Computed values

[rev-vdW-DF2//r²SCAN+rVV10] reconstructed clean β-Ga2O3(010) surface after replacement of 5.1 O atoms per nm² with 2 Cl each, reaction O(surface) + Cl2(g) → 2 Cl(surface) + 1/2 O2(g), 1.37 nm² surface cell (remark: not checked against measurements; a rebuilt layer, which a real surface needn't reach): integral reaction energy at this coverage, averaged from zero coverage = -1.03 eV
[rev-vdW-DF2//r²SCAN+rVV10] amorphous HfO2 with an initial OH coverage of 6.7 nm⁻², after substitution of 3.3 OH/nm² by F, reaction OH(surface) + 1/2 F2(g) → F(surface) + 1/2 O2(g) + 1/2 H2(g), 1.20 nm² surface cell (remark: not checked against measurements; a rebuilt layer, which a real surface needn't reach; one patch of a glass that a learned potential made): integral reaction energy at this coverage, averaged from zero coverage = -0.79 eV
[rev-vdW-DF2//r²SCAN+rVV10] Si0.5Ge0.5(100)-2×1 with one H per dimer atom, post-replacement of 1.6 H/nm² with F, reaction H(surface) + HF(g) → F(surface) + H2(g), 1.23 nm² surface cell (remark: r2SCAN+rVV10 missed its lab check on metals; one random arrangement of the alloy): integral reaction energy at this coverage, averaged from zero coverage = -1.00 eV, incremental reaction energy, averaged from 0.8 per nm² up to this coverage = -1.01 eV
[r²SCAN+rVV10] initially clean α-MoO3(010) slab in which 10.8 oxygen atoms per nm² have each been exchanged for 2 F, reaction O(surface) + F2(g) → 2 F(surface) + 1/2 O2(g), 1.29 nm² surface cell (remark: not checked against measurements; a rebuilt layer, which a real surface needn't reach; the slab may be too thin): integral reaction energy at this coverage, averaged from zero coverage = -3.64 eV
[rev-vdW-DF2//r²SCAN+rVV10] hydroxylated anatase TiO2(001), with 4.7 terminal OH per nm², after replacing 1.6 OH per nm² by F, reaction OH(surface) + 1/2 F2(g) → F(surface) + 1/2 O2(g) + 1/2 H2(g), 1.28 nm² surface cell (remark: not checked against measurements; a rebuilt layer, which a real surface needn't reach): integral reaction energy at this coverage, averaged from zero coverage = -0.70 eV
[rev-vdW-DF2//r²SCAN+rVV10] gold (100) surface, bare before adsorption, with 8.9 × 10¹⁴ Br atoms/cm² adsorbed, reaction 1/2 Br2(g) → Br(surface), 1.34 nm² surface cell (remark: r2SCAN+rVV10 missed its lab check; a rebuilt layer, which a real surface needn't reach): integral reaction energy at this coverage, averaged from zero coverage = -0.92 eV, incremental reaction energy, averaged from 5.9 per nm² up to this coverage = -0.34 eV
[r²SCAN+rVV10] iridium (111) surface, bare before adsorption, with 11.8 × 10¹⁴ Cl atoms/cm² adsorbed, reaction HCl(g) → Cl(surface) + 1/2 H2(g), 0.76 nm² surface cell (remark: this method missed its lab check; a rebuilt layer, which a real surface needn't reach): integral reaction energy at this coverage, averaged from zero coverage = -0.54 eV
[r²SCAN+rVV10] initially clean m-ZrO2(-111) after O → 2 F exchange at 5.3 O sites per nm², reaction O(surface) + 2 HF(g) → 2 F(surface) + H2O(g), 1.33 nm² surface cell (remark: not checked against measurements): integral reaction energy at this coverage, averaged from zero coverage = -2.06 eV, incremental reaction energy, averaged from 3.0 per nm² up to this coverage = -1.66 eV
[rev-vdW-DF2//r²SCAN+rVV10] aluminum (110) surface, bare before adsorption, with 4.4 × 10¹⁴ O atoms/cm² adsorbed, reaction H2O(g) → O(surface) + H2(g), 0.90 nm² surface cell (remark: r2SCAN+rVV10 missed its lab check; a rebuilt layer, which a real surface needn't reach): integral reaction energy at this coverage, averaged from zero coverage = -2.04 eV
[RPBE//r²SCAN+rVV10] rearranged form of hydroxylated hexagonal La2O3(0001), with OH, after replacing 2.5 OH per nm² by Cl, reaction OH(surface) + 1/2 Cl2(g) → Cl(surface) + 1/2 O2(g) + 1/2 H2(g), 1.20 nm² cell (remark: not checked against measurements): integral reaction energy at this coverage, averaged from zero coverage = 0.59 eV
[RPBE//r²SCAN+rVV10] 4H-SiC(0001), with one H on each top Si atom, after adsorbing 2.0 O per nm², reaction H2O(g) → O(surface) + H2(g), 0.98 nm² cell (remark: r2SCAN+rVV10 missed its lab check on metals; a rebuilt layer, which a real surface needn't reach; on the hexagonally stacked one of this polytype's two terraces): integral reaction energy at this coverage, averaged from zero coverage = -0.65 eV
[r²SCAN+rVV10] hydroxylated (0001) surface of α-Al2O3, carrying 15.3 bridging OH per nm², with 5.8 HF per nm² adsorbed, reaction HF(g) → HF(surface, split or whole), 1.37 nm² surface cell (remark: not checked against measurements; a rebuilt layer, which a real surface needn't reach): integral reaction energy at this coverage, averaged from zero coverage = -1.32 eV, incremental reaction energy, averaged from 4.4 per nm² up to this coverage = -1.23 eV
[rev-vdW-DF2//r²SCAN+rVV10] initially clean GaAs(110) after adsorption of 4.4 Cl atoms per nm², reaction HCl(g) → Cl(surface) + 1/2 H2(g), 1.35 nm² surface cell (remark: r2SCAN+rVV10 missed its lab check on metals; a rebuilt layer, which a real surface needn't reach): integral reaction energy at this coverage, averaged from zero coverage = -0.89 eV
[rev-vdW-DF2//r²SCAN+rVV10] initially bare wurtzite ZnO(10-10), after replacing 4.5 O per nm² by 2 Cl each, reaction O(surface) + 2 HCl(g) → 2 Cl(surface) + H2O(g), 1.34 nm² cell (remark: not checked against measurements; a rebuilt layer, which a real surface needn't reach): integral reaction energy at this coverage, averaged from zero coverage = -2.15 eV, incremental reaction energy, averaged from 3.0 per nm² up to this coverage = -1.80 eV
[r²SCAN+rVV10] initially clean AlN(10-10) after adsorption of 8.6 F atoms per nm², reaction HF(g) → F(surface) + 1/2 H2(g), 0.93 nm² surface cell (remark: not checked against measurements; a rebuilt layer, which a real surface needn't reach): integral reaction energy at this coverage, averaged from zero coverage = -1.53 eV
[r²SCAN+rVV10] initially bare Ag(111), after adsorbing 20.8 Cl per nm², reaction HCl(g) → Cl(surface) + 1/2 H2(g), 0.86 nm² cell (remark: this method missed its lab check; a rebuilt layer, which a real surface needn't reach): integral reaction energy at this coverage, averaged from zero coverage = -0.45 eV
[RPBE//r²SCAN+rVV10] F-adsorbed Ge(100) (θ = 7.8 F/nm², clean starting surface: p(2×2), buckled dimers), reaction 1/2 F2(g) → F(surface), 1.28 nm² surface cell (remark: r2SCAN+rVV10 missed its lab check on metals; a rebuilt layer, which a real surface needn't reach): integral reaction energy at this coverage, averaged from zero coverage = -3.20 eV, incremental reaction energy, averaged from 6.2 per nm² up to this coverage = -2.87 eV
[RPBE//r²SCAN+rVV10] initially bare Mo(110), after adsorbing 10.7 Br per nm², reaction HBr(g) → Br(surface) + 1/2 H2(g), 0.84 nm² cell (remark: r2SCAN+rVV10 missed its lab check): integral reaction energy at this coverage, averaged from zero coverage = -0.90 eV
[r²SCAN+rVV10] copper (110) surface, bare before adsorption, with 8.4 × 10¹⁴ I atoms/cm² adsorbed, reaction HI(g) → I(surface) + 1/2 H2(g), 0.72 nm² surface cell (remark: this method missed its lab check; a rebuilt layer, which a real surface needn't reach): integral reaction energy at this coverage, averaged from zero coverage = -1.68 eV
[HSE06//r²SCAN+rVV10] Si(110), with one H on each top Si atom, after replacing 2.4 H per nm² by Cl, reaction H(surface) + 1/2 Cl2(g) → Cl(surface) + 1/2 H2(g), 1.25 nm² cell (remark: r2SCAN+rVV10 missed its lab check on metals): integral reaction energy at this coverage, averaged from zero coverage = -1.59 eV
[rev-vdW-DF2//r²SCAN+rVV10] TiN(111), with a full layer of O in the places of the next N, after adsorbing 19.4 F per nm², reaction HF(g) → F(surface) + 1/2 H2(g), 0.93 nm² surface cell (remark: not checked against measurements; a rebuilt layer, which a real surface needn't reach): integral reaction energy at this coverage, averaged from zero coverage = -0.60 eV
[r²SCAN+rVV10] pristine rutile SnO2(110) after adsorption of 7.0 HCl/nm², reaction HCl(g) → HCl(surface, split or whole), 1.29 nm² surface cell (remark: not checked against measurements; a rebuilt layer, which a real surface needn't reach; sensitive to the slab's thickness): integral reaction energy at this coverage, averaged from zero coverage = -1.60 eV, incremental reaction energy, averaged from 4.7 per nm² up to this coverage = -0.50 eV
[HSE06//r²SCAN+rVV10] β-Si3N4(10-10) slab, initially unpassivated, carrying adsorbed chlorine at an areal density of 9.1 atoms/nm², reaction Cl(g) → Cl(surface), 1.32 nm² surface cell (remark: not checked against measurements; a rebuilt layer, which a real surface needn't reach): integral reaction energy at this coverage, averaged from zero coverage = -2.81 eV
[rev-vdW-DF2//r²SCAN+rVV10] initially bare NiAl(110), after adsorbing 17.3 Cl per nm², reaction Cl(g) → Cl(surface), 0.92 nm² cell (remark: r2SCAN+rVV10 missed its lab check; a rebuilt layer, which a real surface needn't reach): integral reaction energy at this coverage, averaged from zero coverage = -3.21 eV
[rev-vdW-DF2//r²SCAN+rVV10] OH-terminated α-cristobalite SiO2(101) (4.9 single Si-OH per nm²) after uptake of 0.6 HF per nm², reaction HF(g) → HF(surface, split or whole), 1.63 nm² surface cell (remark: not checked against measurements): integral reaction energy at this coverage, averaged from zero coverage = -0.95 eV
[rev-vdW-DF2//r²SCAN+rVV10] nickel (100) surface, bare before adsorption, with 25.0 × 10¹⁴ H atoms/cm² adsorbed, reaction 1/2 H2(g) → H(surface), 0.96 nm² surface cell (remark: r2SCAN+rVV10 missed its lab check; a rebuilt layer, which a real surface needn't reach; its electronic state is in doubt): integral reaction energy at this coverage, averaged from zero coverage = -0.34 eV, incremental reaction energy, averaged from 16.6 per nm² up to this coverage = 0.04 eV
[RPBE//r²SCAN+rVV10] initially bare Ru(10-10), after adsorbing 6.5 O per nm², reaction 1/2 O2(g) → O(surface), 0.92 nm² cell (remark: r2SCAN+rVV10 missed its lab check; r2SCAN+rVV10's magnetism here may be an artefact): integral reaction energy at this coverage, averaged from zero coverage = -2.30 eV, incremental reaction energy, averaged from 4.4 per nm² up to this coverage = -2.05 eV
[r²SCAN+rVV10] initially bare W(110), after adsorbing 10.6 Cl per nm², reaction HCl(g) → Cl(surface) + 1/2 H2(g), 0.85 nm² cell (remark: this method missed its lab check): integral reaction energy at this coverage, averaged from zero coverage = -1.69 eV
[RPBE//r²SCAN+rVV10] HCl-adsorbed bixbyite In2O3(111) (3.4 HCl/nm², initially bare), reaction HCl(g) → HCl(surface, split or whole), 1.78 nm² surface cell (remark: not checked against measurements): integral reaction energy at this coverage, averaged from zero coverage = -1.24 eV, incremental reaction energy, averaged from 1.7 per nm² up to this coverage = -0.69 eV
[rev-vdW-DF2//r²SCAN+rVV10] platinum (111) surface, bare before adsorption, with 3.7 × 10¹⁴ I atoms/cm² adsorbed, reaction 1/2 I2(g) → I(surface), 0.80 nm² surface cell (remark: r2SCAN+rVV10 missed its lab check; r2SCAN+rVV10's magnetism here may be an artefact): integral reaction energy at this coverage, averaged from zero coverage = -1.70 eV, incremental reaction energy, averaged from 1.2 per nm² up to this coverage = -1.63 eV
[r²SCAN+rVV10] (010) surface of NiSi (indexed in Pnma with b as the shortest axis), initially clean, following adsorption of 14.2 fluorine atoms per nm², reaction 1/2 F2(g) → F(surface), 1.13 nm² surface cell (remark: not checked against measurements; a rebuilt layer, which a real surface needn't reach; the starting surface has a lower form): integral reaction energy at this coverage, averaged from zero coverage = -4.25 eV, incremental reaction energy, averaged from 10.6 per nm² up to this coverage = -4.17 eV